First-principles data

r²SCAN+rVV10 run on F3 H2 N1 Zn2 (Pc, No. 7) finished: ΔHf = -1.6 eV/atom
DFT-HSE06 run on Ca1 F6 Li2 Pb1 (Fm-3m, No. 225) finished: net spin moment = 0.0 μB per atom
linear response in r²SCAN run on Co1 Cu1 Nb4 (P4/mcc, No. 124) finished: λep = 0.92
GW (G₀W₀@r²SCAN) run on Ba1 K1 Nb1 O4 (P4/nmm, No. 129), start: r²SCAN finished: calculated energy band gap = 3.4 eV
a calculation of effective masses (r²SCAN on HSE06's structure, without spin-orbit coupling) run on xenotime-type LuAsO4 finished: direction-averaged hole mass = 3.40 m_e, electron DOS mass = 0.43 m_e, electron effective mass in the lightest direction = 0.40 m_e, maximum directional electron effective mass = 0.46 m_e, vertical energy gap from the conduction band edge to the next band up = 2.22 eV, hole density-of-states effective mass = 8.50 m_e
r²SCAN+rVV10 run on C1 Hf3 Si3 V2 (P63/mcm, No. 193) finished: cell volume per atom = 14 Å3/atom
optB86b-vdW run on Sc2Pt2SnTe (P-4m2) finished: net spin moment = 0.0 μB per atom
DFT-HSE06 run on BaCaNI (R-3m) finished: calculated energy band gap = 2.2 eV